vanadium aluminum carbide (P6₃/mmc, No. 194), chlorine interstitial defect, under 1 bar of Cl2, if no compound forms / RPBE on rescaled r²SCAN geometries (remark: not checked against measurements) / log10 of the solubility in Cl atoms per host atom (100 °C): -52.3 / log10 of the solubility in Cl atoms per host atom (400 °C): -31.4 / log10 of the solubility in Cl atoms per host atom (800 °C): -21.7
iron (Im3̄m, No. 229), chlorine interstitial defect, ferromagnetic, under 1 bar each of HCl and H2, if no compound forms / r²SCAN on rescaled RPBE geometries (remark: not checked against measurements; the small cell strains the interstitial, raising its energy; this functional tends to overestimate metals' moments) / log10 of the solubility in Cl atoms per host atom (100 °C): -68.9 / log10 of the solubility in Cl atoms per host atom (400 °C): -40.4 / log10 of the solubility in Cl atoms per host atom (800 °C): -27.1
hafnium diboride (P6/mmm, No. 191), chlorine interstitial defect, under 1 bar each of HCl and H2, if no compound forms / PBEsol on rescaled r²SCAN geometries (remark: not checked against measurements) / log10 of the solubility in Cl atoms per host atom (100 °C): -178.9 / log10 of the solubility in Cl atoms per host atom (400 °C): -101.6 / log10 of the solubility in Cl atoms per host atom (800 °C): -65.7
cobalt monosilicide (P2₁3, No. 198), chlorine interstitial defect, under 1 bar of Cl2, if no compound forms / RPBE on rescaled r²SCAN geometries (remark: not checked against measurements; the small cell strains the interstitial, raising its energy) / log10 of the solubility in Cl atoms per host atom (100 °C): -119.1 / log10 of the solubility in Cl atoms per host atom (400 °C): -68.2 / log10 of the solubility in Cl atoms per host atom (800 °C): -44.6
tungsten (Pm3̄n, No. 223), bound vacancy–chlorine pair, the lowest of the inequivalent W sites, vacancies in equilibrium, under 1 bar of Cl2, if no compound forms / PBEsol on rescaled r²SCAN geometries (remark: not checked against measurements) / log10 of the solubility in Cl atoms per host atom (100 °C): -58.4 / log10 of the solubility in Cl atoms per host atom (400 °C): -34.2 / log10 of the solubility in Cl atoms per host atom (800 °C): -22.8